Computed values

scalar-relativistic LDA gives an isolated pair of neutral Cr and Ag atoms (lowest electronic state found, relative to the separate atoms) (remark: not checked against measurements) an interaction energy (0.25 Å apart) of 11433.9 eV, an interaction energy (0.3 Å apart) of 7373.8 eV, an interaction energy (0.35 Å apart) of 4953.0 eV, an interaction energy (0.4 Å apart) of 3453.0 eV, an interaction energy (0.45 Å apart) of 2478.9 eV and an interaction energy (0.5 Å apart) of 1829.5 eV. scalar-relativistic MP2 gives a two-atom system of uncharged Cr and I in free space (lowest electronic state found, relative to the separate atoms) (remark: not checked against measurements; less sure, as one determinant describes the pair poorly) an interaction energy (0.4 Å apart) of 3841.8 eV. scalar-relativistic CCSD(T) predicts that an isolated pair of neutral K and Sr atoms (lowest electronic state found, relative to the separate atoms) (remark: not checked against measurements) has an interaction energy (0.9 Å apart) of 215.5 eV, an interaction energy (1 Å apart) of 145.2 eV, an interaction energy (1.1 Å apart) of 101.5 eV, an interaction energy (1.2 Å apart) of 72.79 eV, an interaction energy (1.3 Å apart) of 51.86 eV and an interaction energy (1.4 Å apart) of 37.80 eV. scalar-relativistic ωB97M-V gives a two-atom system of uncharged Li and Rh in free space (lowest electronic state found, relative to the separate atoms) (remark: not checked against measurements) an interaction energy (0.35 Å apart) of 807.6 eV, an interaction energy (0.4 Å apart) of 565.8 eV, an interaction energy (0.45 Å apart) of 404.4 eV, an interaction energy (0.5 Å apart) of 295.1 eV, an interaction energy (0.6 Å apart) of 166.1 eV and an interaction energy (0.7 Å apart) of 98.27 eV.